Computed values

GaAs, vacancy-mediated Al diffusion on the Ga sublattice, path: the lowest for long-range travel, charge -3
functional: HSE06 hybrid DFT
remark: a rival form or path lies close; the same calculation in r2SCAN missed its lab check
lowest principal value of the saddle's elastic dipole less the ground state's orientation average (positive if it expands the crystal): -3.3 eV
middle principal value of the saddle's elastic dipole less the ground state's orientation average (positive if it expands the crystal): -0.5 eV
highest principal value of the saddle's elastic dipole less the ground state's orientation average (positive if it expands the crystal): 5.1 eV

bare Ru(0001) surface, HfI4 adsorbed on a full inhibitor layer of 3-hexyne (bound by hexyne → C6H9* + ½ H2; 3.2 per nm²), 10 Pa gas pressure, 1.57 nm² cell
functional: transition-state theory on rev-vdW-DF2//r²SCAN+rVV10
remark: not checked against measurements; with estimated vibrations
log10 of the equilibrium fractional coverage by the intact molecule, ignoring reactions (250 °C): -10.0

bare NiSi(010), in the setting Pnma, whose b is the shortest axis, surface Si atom (bonded to 4 Ni and Si, and to C of the adsorbate; level with the adsorbate-free surface's top heavy atom) beside intact adsorbed Mo(CO)6, coverage 0.89 per nm²
functional: r²SCAN ΔSCF on r²SCAN+rVV10 geometries
remark: its lab check passed, but had no case like this; the thin slab distorts; the surface is metastable, as it has a lower form; at best metastable, as a reacted form is lower; a bond of the surface opens
core-level Si 2p3/2 binding energy (from the Fermi level, calibrated to one measured line): 99.23 eV
core-level Si 2p3/2 binding-energy shift (relative to the substrate's own line): -0.33 eV
initial-state part of the Si 2p3/2 shift (relative to the substrate's own line): -0.36 eV
final-state (screening) part of the Si 2p3/2 shift (relative to the substrate's own line): 0.03 eV

aminated monoclinic HfO2(001), with 3.8 bridging NH2 and 3.8 bridging OH per nm², recoil ejection of OH from the surface, kick along the outward normal to the group OH as a whole, which has 2 O-Hf bonds to the surface and whose O lies 1.69 Å below the highest atom, 1.06 nm² cell at 0 K, one trajectory after a recoil of 8.422 eV
functional: r²SCAN molecular dynamics
force pulling the OH back (at 51.53 fs): 0.64 eV/Å
force pulling the OH back (at 63.35 fs): 0.46 eV/Å
force pulling the OH back (at 75.2 fs): 0.27 eV/Å

La2IrIn8 (No. 123), r2SCAN-optimized geometry
functional: r2SCAN meta-GGA
mean Fermi velocity: 7.51 ×10⁵ m/s

Mo(110), with half a layer of O in threefold hollows (2×1), surface Mo atom (bonded to O and 10 Mo, and to S of the adsorbate; 1.1 Å below the adsorbate-free surface's top heavy atom) beside intact adsorbed thiophene, coverage 0.89 per nm²
functional: r²SCAN ΔSCF on r²SCAN+rVV10 geometries
remark: its lab check passed, but had no case like this
core-level Mo 3d5/2 binding energy (from the Fermi level, calibrated to one measured line): 228.08 eV
core-level Mo 3d5/2 binding-energy shift (relative to the substrate's own line): 0.18 eV
initial-state part of the Mo 3d5/2 shift (relative to the substrate's own line): 0.34 eV
final-state (screening) part of the Mo 3d5/2 shift (relative to the substrate's own line): -0.16 eV

XeF2 adsorbed on the clean Si-Co-Si-terminated CoSi2(111) surface, coverage 0.91 per nm², reacted: split into Xe (unbound) and 2 × F (on Si), 2 Xe-F bonds opened
functional: r²SCAN+rVV10
remark: not checked against measurements
reactive adsorption energy from the gas (negative if exothermic): -6.95 eV

Mo_Al defect 4.2 Å beneath the Al/Ni-terminated (110) surface of NiAl
functional: BEEF-vdW on rescaled rev-vdW-DF2 geometries
remark: the same calculation in rev-vdW-DF2 missed its lab check on pure metals
substitution energy (Mo taken from solid Mo, Al returned to solid Al): 2.33 eV

pristine Rh(111), C atom (bonded to 2 H, C and S) of intact adsorbed BuSH, θ = 1.01 nm⁻²
functional: r²SCAN on r²SCAN+rVV10 geometries
remark: at best metastable, as a reacted form is lower
Bader charge of C (ground state): -0.09 e
Bader charge of C (with the core hole, counting its charge): -1.06 e
adsorbate's gain of Bader electrons with the core hole (which overstates the charge transfer): 0.71

a-InGaZnO4 (low density, 4.75 g/cc), O atom (bonded to 2 In, 1 Ga and 1 Zn at 1.89 to 2.19 Å), defect-free, melt-quenched sample 3
functional: LAK on r²SCAN geometries
remark: such values missed their lab check; a learned potential made the glass
quadrupole coupling C_Q of ¹⁷O: -2.84 MHz

cyclo[C(CH2)CCHCHCH] adsorbed on Al/Sc-terminated Al3Sc(111)
functional: RPBE//rev-vdW-DF2
remark: the same calculation in rev-vdW-DF2 missed its lab check
formation energy (against CH4(g) and H2(g)): 7.78 eV

gas-phase reaction In(OEt)3 + NH3 → In(NH2)(OEt)2 + EtOH
functional: ωB97M(2)//PBE0-D3(BJ)
remark: not checked against measurements
reaction enthalpy at 298 K: 18.7 kJ/mol

W (Im-3m), free-standing 1.19 nm diameter [111] nanowire, 19 atoms per repeat, 300 K, current along the wire
functional: PBEsol + non-self-consistent spin-orbit coupling on rescaled r²SCAN geometries
remark: not checked against measurements
ballistic conductance: 15.5 G₀
ballistic conductance per cross-sectional area: 1.10 ×10¹⁵ S/m²
ratio to the bulk's ballistic conductance per area: 1.27
ratio to the bulk's conductivity (at the same constant relaxation time): 0.804

reaction CN* → C* + N* on Si-terminated TiSi(210) (axes b < c < a)
functional: rev-vdW-DF2
remark: this method missed its lab check
activation barrier from the adsorbed reactant: 1.56 eV

gas-phase ligand-exchange reaction Al(CH3)2Cl + AlI3 → Al(CH3)2I + AlClI2
functional: CCSD(T)//ωB97X-D3(BJ)
remark: not checked against measurements
reaction enthalpy at 298 K: 2.7 kJ/mol

gaseous PH⁻, doublet, anion of: phosphorus monohydride
functional: ωB97X-D3(BJ)
Hirshfeld charge on the P atom: -0.89 e
Hirshfeld charge on the H atom: -0.11 e
Hirshfeld spin population on the P atom: 0.96
Hirshfeld spin population on the H atom: 0.04